DFT results

Si substituting for Ru at the Σ3 (111)[11̄0] symmetric tilt grain boundary in RuAl with the CsCl structure, solute swapped for a Ru atom 2.6 Å from the plane of the boundary, one per 0.62 nm² of boundary area by r2SCAN meta-GGA (remark: not checked against measurements) -> segregation energy relative to a substitutional site in bulk RuAl (negative = favorable segregation) 0.29 eV
Ru-site W at the commensurate RuAl(110)/TiN(111) heterointerface, N-terminated on the TiN side, substitutional solute on the Ru sublattice at 0.6 Å from the interfacial plane, 1.64 nm² per solute, 13:21 supercell matching, rotation 11.3°, in-plane strain in TiN of 1.7% and -1.2% by r2SCAN meta-GGA (remark: not checked against measurements; an idealized interface, with no sites tried inside the TiN) -> segregation energy relative to a substitutional site in bulk RuAl (negative = favorable segregation) -1.21 eV
Co substituting for Ru at the coincidence interface of RuAl(110) with Si-terminated 3C-SiC(111), substituting on the most open Ru site, one solute atom per 1.64 nm², matched at 13:20 surface cells, rotated by 16.1°, SiC strained by 0.8% and -1.3% by r2SCAN meta-GGA (remark: not checked against measurements; an idealized interface, with no sites tried inside the SiC) -> segregation energy relative to a substitutional site in bulk RuAl (negative = favorable segregation) 0.33 eV